Ge–Sn bond cleavage in GeH₂(OH)-SnH₃ (a cluster model of GeSn) by F⁻ in aqueous solution, 3 further explicit waters, etchant at 1 mol/L, direct path with no adduct by ωB97M-V/C-PCM//B3LYP-D4 (remark: this method missed its lab check) => Gibbs energy of the reactant complex relative to the separated reactants (25 °C) 28.2 kJ/mol, Gibbs energy of the first transition state relative to the separated reactants (Ge-F forms and Ge-Sn breaks, 25 °C) 92.4 kJ/mol, Gibbs energy of the intermediate relative to the separated reactants (with the bond broken and a new group on the center, 25 °C) 72.7 kJ/mol, Gibbs energy of the second transition state relative to the separated reactants (Ge-O forms and H transfer, 25 °C) 111.8 kJ/mol, Gibbs energy of the product complex relative to the separated reactants (25 °C) 35.4 kJ/mol
clean Si(001)-2×1, with one Sb atom just under the site, reaction GeH4(g) → GeH3* + H* (dissociative adsorption) at the two atoms of one dimer (bare Si and bare Si), 2.36 nm² cell by transition-state theory on HSE06-D3(BJ)//r²SCAN+rVV10 (remark: r2SCAN+rVV10 missed its lab check on barriers; a barrierless path may exist; its electronic state is in doubt) => log10 of the rate constant of crossing the barrier in s⁻¹ (from the adsorbed state, 800 °C) 10.3, log10 of the rate constant of crossing the barrier in s⁻¹ (from the adsorbed state, 1000 °C) 10.6
Ni substituting for Cu at the (101)[010] symmetric tilt grain boundary in θ-CuAl2, most stable site, one solute atom per 0.92 nm² by r2SCAN (remark: a lower structure of the clean boundary exists) => shortest Ni-Al distance from the solute 2.34 Å, shortest Ni-Cu distance from the solute 2.42 Å, Bader charge of the Ni solute -3.10 e, Voronoi volume of the Ni solute 11.6 Å³
InGaZnO₄ in the amorphous phase, O atom (bonded to 3 In and 1 Ga; 3.16 Å from the defect) at interstitial H (charge +1; as a hydroxyl; nearest metals Ga at 2.5 Å, Ga at 2.6 Å, In at 2.6 Å, Ga at 2.9 Å and Zn at 3.1 Å) by r2SCAN (remark: not checked against measurements; a learned potential made the glass; without the cell's charged background, about 0.2 eV higher per unit of positive charge; with the core hole its sign may differ) => initial-state O 1s binding-energy shift (relative to its element's mean in the defect-free film) 0.08 eV, initial-state O 1s binding-energy shift (relative to the same atom without the defect) 0.15 eV
an isolated pair of neutral H and Pt atoms, lowest electronic state found, spin-unrestricted by scalar-relativistic r²SCAN => net number of unpaired spins (0.7 Å apart) 1, net number of unpaired spins (0.8 Å apart) 1, net number of unpaired spins (0.9 Å apart) 1, net number of unpaired spins (1 Å apart) 1, net number of unpaired spins (1.1 Å apart) 1, net number of unpaired spins (1.2 Å apart) 1
adsorbate-free Mo (110) facet, surface Mo atom (bonded to 10 Mo, and to Cl of the adsorbate; 0.1 Å above the adsorbate-free surface's top heavy atom; one of 7 alike) beside the adsorbed product of the step MoCl4* → MoCl3* + Cl* (earlier: MoCl5 dissociates at its bond to Cl), coverage 0.89 per nm² by RPBE ΔSCF on r²SCAN+rVV10 geometries (remark: its lab check passed, but had no case like this; the product may have lower forms) => core-level Mo 3d5/2 binding energy (from the Fermi level, calibrated to one measured line) 227.73 eV, core-level Mo 3d5/2 binding-energy shift (relative to the substrate's own line) -0.16 eV
gas-phase dissociation SiMe(vinyl)⁺ → SiMe + C2H3⁺ by ωB97M-V//ωB97X-D3(BJ) (remark: not checked against measurements) => dissociation energy at 0 K 4.43 eV
AlCl2I adsorbed on Al/Rh-terminated RhAl(110) by rev-vdW-DF2 (remark: a pose with a barely broken bond is lower; some starts fell apart, so it may be short-lived) => zero-point energy change on adsorption 0 eV, net Bader charge on the adsorbate 0.02 e, work function change on adsorption (one adsorbate per 1.01 nm²) 0.38 eV, highest harmonic wavenumber of the adsorbate 522 cm-1